Simulation summary

r2SCAN+rVV10 run on alpha-aluminum trifluoride(01-12) slab (R-3c) finished: E_surf = 1.2 J/m2
r2SCAN+rVV10 run on BaBeS2(010) slab (C2/c) finished: E_surf = 0.4 J/m2
r2SCAN+rVV10 run on CaBe2P2(01-11) slab (P-3m1) finished: E_surf = 0.7 J/m2
r2SCAN+rVV10 run on K2Cd2O3 (P21/c), (100) surface finished: E_surf = 0.7 J/m2
DFT (PBE) run on Pt3In2 (P63/mmc), (0001) surface finished: E_surf = 0.9 J/m2
DFT (PBE) run on Pa3As(211) slab (Pm-3m) finished: E_surf = 1.6 J/m2
r2SCAN+rVV10 run on LaYTe3 (Pnma), (201) surface finished: E_surf = 0.7 J/m2
r2SCAN+rVV10 run on NbGeB(010) slab (Cmcm) finished: E_surf = 1.3 J/m2